Calculated properties

slab model of the monoclinic ZrO$_2$ (100) surface (P21/c, free-standing, 6 cation layers), 2 O adsorbed as peroxide per 28 Å² cell on each surface
functional: one-shot HSE06 on r²SCAN+rVV10 orbitals and geometries
remark: not checked against measurements
γ$_{surf}$ (mean of both faces, relative to the crystal and free O2 at 0 K): 2.11 J m-2
energy with respect to the bulk monoclinic (P21/c) phase and isolated O$_2$ at 0 K: 607.3 meV per cation
adsorption energy per O atom as peroxide, relative to the bare film and O$_2$ (negative if favorable): 0.416 eV
ionization energy shift with respect to the bare film (referenced to the bulk band edge, average of both faces): 1.35 eV

vacuum-separated Hf$_{0.5}$Zr$_{0.5}$O$_2$ (101) slab containing 8 cation planes and constructed from the non-centrosymmetric orthorhombic structure (space group Pca2_1), polar axis c, Hf and Zr in alternate planes, in-plane lattice relaxed, with areas as cut, with 1 × (OH⁻ added on the positive face and H⁺ added on the negative face) per 37 Å² cell
functional: HSE06 on r²SCAN+rVV10 geometries
remark: not checked against measurements
γ$_{surf}$ (mean of both faces, relative to the crystal and free H2O at 0 K): 1.11 J m-2
energy with respect to the bulk monoclinic (P21/c) phase and isolated H$_2$O at 0 K: 384.5 meV per cation
ΔE$_{bulk}$ of the parent phase relative to the m-phase (P21/c): 66.5 meV per cation

vacuum-separated HfO$_2$ (001) slab containing 6 cation planes and constructed from the non-centrosymmetric orthorhombic structure (space group Pca2_1), polar axis c, in-plane lattice relaxed, with areas as cut, with 1 × (OH⁻ added on the positive face and H⁺ added on the negative face) per 26 Å² cell
functional: PBEsol on r²SCAN+rVV10 geometries
remark: not checked against measurements
γ$_{surf}$ (mean of both faces, relative to the crystal and free H2O at 0 K): 1.23 J m-2
energy with respect to the bulk monoclinic (P21/c) phase and isolated H$_2$O at 0 K: 394.4 meV per cation
ΔE$_{bulk}$ of the parent phase relative to the m-phase (P21/c): 60.0 meV per cation

a free-standing (101) film of 4 cation layers cut from anatase (I41/amd) TiO2, 2×1 cell, with 2 NH3 taken up on each face per 39 Å² cell
functional: r²SCAN+rVV10
remark: not checked against measurements
γ$_{surf}$ (mean of both faces, relative to the crystal and free NH3 at 0 K): -0.04 J m-2